crystal & space group & case & method & remark & isotropic component of the ¹⁷⁷Hf hyperfine tensor [MHz] & axial part (A∥ − A_iso)/2 of the ¹⁷⁷Hf hyperfine tensor [MHz] \\
\hline
monoclinic HfO2 & P21/c & interstitial B, charge -2, spin 1/2, about C1 symmetry, nucleus: Hf with 7 O at 2.02 to 2.40 Å and 1 B at 2.66 Å, 2.66 Å from the atom with the most spin & r²SCAN on HSE06 geometries & hardly checked against measurements for such a metal; this charge is never the stable one; the orbital term is left out, and may be large; the isotropic part lacks core polarization & 26.2 & 1.73 \\